When *CH3CH2CHC → *CH3CHCHC + *H over Ru(0001) is calculated with RPBE//rev-vdW-DF2, the barrier height from the adsorbed reactant to the transition state is 0.85 eV.
We ran RPBE//rev-vdW-DF2 on the reaction HCOOH* → COOH* + H* on Mo(110) precovered with 8.9 Cl per nm² (1.12 nm² cell) (remark: the layer rearranges into a higher form than its reference, and a lower one may exist) and found that its barrier height from the adsorbed reactant to the transition state is 2.22 eV, its reverse reaction barrier with respect to separately adsorbed products is 0.88 eV and its TS energy vs. gas-phase reactant is 2.31 eV.